First-principles data

[DFT-PBE] orthorhombic GeSi9W5 (Fmm2), -0.8% uniaxial strain parallel to [010] (remark: doubtful: the average over energy may be far from the value at the Fermi level itself, and can even change the other way): electronic DOS in a window of about ±0.4 eV centered on the Fermi energy = 0.150 states/eV per atom
[MACE-MPA-0 (machine-learned potential)] rhombohedral Cu5Ir (R-3m): volume per atom = 13.6 A^3/atom